DFT results

crystal	symmetry	system	theory	lowest optical phonon frequency at Γ (imaginary shown as negative) [cm⁻¹]
4H-Ge	P63/mmc	-	SevenNet-0 (machine-learned potential)	34.97
2H-SiC	#186	under biaxial strain of +1.5% in the (0001) plane, other dimensions fixed	GGA-PBE	255.9